DFT results

When LiZrPdGa in F-43m is calculated with r²SCAN shifted to the HSE06 gap, the direct absorption coefficient at 589 nm is 65 per μm and the η_max of an ideal 0.5 μm thick solar cell (direct transitions only) is 18.2 %. We ran r²SCAN+U shifted to the HSE06 gap on Sr2NiHfO6 in Fm-3m and found that its direct absorption coefficient at 589 nm is 0.00 per μm and its η_max of an ideal 0.5 μm thick solar cell (direct transitions only) is 7.2 %. When cubic UO2 is calculated with r²SCAN+U shifted to the HSE06 gap, the direct absorption coefficient at 589 nm is 0.00 per μm and the η_max of an ideal 0.5 μm thick solar cell (direct transitions only) is 12.7 %. When CsRbKBi in F-43m is calculated with r²SCAN+rVV10 shifted to the HSE06 gap, the direct absorption coefficient at 589 nm is 20 per μm and the η_max of an ideal 0.5 μm thick solar cell (direct transitions only) is 30.1 %. We ran r²SCAN shifted to the HSE06 gap on Hg2Ta2O7 in Fd-3m and found that its direct absorption coefficient at 589 nm is 0.00 per μm and its η_max of an ideal 0.5 μm thick solar cell (direct transitions only) is 6.2 %. We ran r²SCAN shifted to the HSE06 gap on half-Heusler TiNiGe in F-43m and found that its direct absorption coefficient at 589 nm is 58 per μm and its η_max of an ideal 0.5 μm thick solar cell (direct transitions only) is 9.1 %. When InHfF6 in Fm-3m is calculated with r²SCAN shifted to the HSE06 gap, the direct absorption coefficient at 589 nm is 0.00 per μm. We ran r²SCAN+rVV10 shifted to the HSE06 gap on Sc2GeSe4 in Fd-3m and found that its direct absorption coefficient at 589 nm is 25 per μm and its η_max of an ideal 0.5 μm thick solar cell (direct transitions only) is 31.5 %. When ZrPtGe in F-43m is calculated with r²SCAN shifted to the HSE06 gap, the direct absorption coefficient at 589 nm is 0.00 per μm and the η_max of an ideal 0.5 μm thick solar cell (direct transitions only) is 7.5 %. When FrSnBr3 in Pm-3m is calculated with r²SCAN+rVV10 shifted to the HSE06 gap, the direct absorption coefficient at 589 nm is 13 per μm and the η_max of an ideal 0.5 μm thick solar cell (direct transitions only) is 22.9 %. We ran r²SCAN+rVV10 shifted to the HSE06 gap on AgBi5Se8 in F-43m and found that its direct absorption coefficient at 589 nm is 9.8 per μm and its η_max of an ideal 0.5 μm thick solar cell (direct transitions only) is 23.4 %. When Lu2Ru2O7 in Fd-3m is calculated with r²SCAN shifted to the HSE06 gap, the direct absorption coefficient at 589 nm is 9.2 per μm and the η_max of an ideal 0.5 μm thick solar cell (direct transitions only) is 21.2 %.